Calculated properties

r²SCAN with spin–orbit coupling gives C₁₅H₈F₅NO₃ in P2₁, No. 4 a SOC-induced valence-band spin splitting of 0.00 meV and a magnitude of the conduction-band spin splitting of 0.00 meV. r²SCAN with spin–orbit coupling gives alpha-molybdic oxide a SOC-induced valence-band spin splitting of 0.00 meV, a valence-band spin-splitting strength α_v of 0.00 eV Å, a magnitude of the conduction-band spin splitting of 0.00 meV and a coefficient α of the linear-in-k spin splitting in the conduction band of 0.00 eV Å. r²SCAN with spin–orbit coupling predicts that C₁₆H₁₁NO in P-1, No. 2 has a SOC-induced valence-band spin splitting of 0.00 meV, a valence-band spin-splitting strength α_v of 0.00 eV Å, a magnitude of the conduction-band spin splitting of 0.00 meV and a coefficient α of the linear-in-k spin splitting in the conduction band of 0.00 eV Å. r²SCAN with spin–orbit coupling gives C₃₀H₃₀N₈O₆ in P-1, No. 2 a SOC-induced valence-band spin splitting of 0.00 meV, a valence-band spin-splitting strength α_v of 0.00 eV Å, a magnitude of the conduction-band spin splitting of 0.00 meV and a coefficient α of the linear-in-k spin splitting in the conduction band of 0.00 eV Å. r²SCAN with spin–orbit coupling predicts that Be₃(AsO₄)₂ in C2/c, No. 15 has a SOC-induced valence-band spin splitting of 0.00 meV, a valence-band spin-splitting strength α_v of 0.00 eV Å, a magnitude of the conduction-band spin splitting of 0.00 meV and a coefficient α of the linear-in-k spin splitting in the conduction band of 0.00 eV Å. r²SCAN with spin–orbit coupling gives Na₂PSeS₂ in C2/m, No. 12 a SOC-induced valence-band spin splitting of 0.00 meV, a valence-band spin-splitting strength α_v of 0.00 eV Å, a magnitude of the conduction-band spin splitting of 0.00 meV and a coefficient α of the linear-in-k spin splitting in the conduction band of 0.00 eV Å. r²SCAN with spin–orbit coupling gives Rb2Sn2Ge2O7 in P-3m1 a SOC-induced valence-band spin splitting of 0.00 meV, a valence-band spin-splitting strength α_v of 0.00 eV Å, a magnitude of the conduction-band spin splitting of 0.00 meV and a coefficient α of the linear-in-k spin splitting in the conduction band of 0.00 eV Å. r²SCAN with spin–orbit coupling gives Rb₃Sr₂PaO₆ in C2/m, No. 12 a SOC-induced valence-band spin splitting of 0.00 meV, a valence-band spin-splitting strength α_v of 0.00 eV Å, a magnitude of the conduction-band spin splitting of 0.00 meV and a coefficient α of the linear-in-k spin splitting in the conduction band of 0.00 eV Å. r²SCAN with spin–orbit coupling predicts that 6H-zinc(II) sulfide in P6₃mc, No. 186 has a SOC-induced valence-band spin splitting of 0.00 meV and a magnitude of the conduction-band spin splitting of 0.00 meV. r²SCAN with spin–orbit coupling predicts that Ca₆Pb₂NF in Fm-3m, No. 225 has a SOC-induced valence-band spin splitting of 0.00 meV, a valence-band spin-splitting strength α_v of 0.00 eV Å, a magnitude of the conduction-band spin splitting of 0.00 meV and a coefficient α of the linear-in-k spin splitting in the conduction band of 0.00 eV Å. r²SCAN with spin–orbit coupling gives Sb₃O₄F in P2₁/c, No. 14 a SOC-induced valence-band spin splitting of 0.00 meV, a valence-band spin-splitting strength α_v of 0.00 eV Å, a magnitude of the conduction-band spin splitting of 0.00 meV and a coefficient α of the linear-in-k spin splitting in the conduction band of 0.00 eV Å. r²SCAN with spin–orbit coupling predicts that Rb₂PbCeO₄ in P2/m, No. 10 has a SOC-induced valence-band spin splitting of 0.00 meV, a valence-band spin-splitting strength α_v of 0.00 eV Å, a magnitude of the conduction-band spin splitting of 0.00 meV and a coefficient α of the linear-in-k spin splitting in the conduction band of 0.00 eV Å. r²SCAN with spin–orbit coupling predicts that Ce3As2N2 in C2/m has a SOC-induced valence-band spin splitting of 0.00 meV, a valence-band spin-splitting strength α_v of 0.00 eV Å, a magnitude of the conduction-band spin splitting of 0.00 meV and a coefficient α of the linear-in-k spin splitting in the conduction band of 0.00 eV Å. r²SCAN with spin–orbit coupling predicts that Na₂Pd₃O₄ in Immm, No. 71 has a SOC-induced valence-band spin splitting of 0.00 meV, a valence-band spin-splitting strength α_v of 0.00 eV Å, a magnitude of the conduction-band spin splitting of 0.00 meV and a coefficient α of the linear-in-k spin splitting in the conduction band of 0.00 eV Å. r²SCAN with spin–orbit coupling predicts that ordered Cs₁.₅Rb₀.₅HgCl₄ in P-3m1, No. 164 has a SOC-induced valence-band spin splitting of 0.00 meV, a valence-band spin-splitting strength α_v of 0.00 eV Å, a magnitude of the conduction-band spin splitting of 0.00 meV and a coefficient α of the linear-in-k spin splitting in the conduction band of 0.00 eV Å. r²SCAN with spin–orbit coupling predicts that K₃InCl₄ in Cmmm, No. 65 has a SOC-induced valence-band spin splitting of 0.00 meV, a valence-band spin-splitting strength α_v of 0.00 eV Å, a magnitude of the conduction-band spin splitting of 0.00 meV and a coefficient α of the linear-in-k spin splitting in the conduction band of 0.00 eV Å.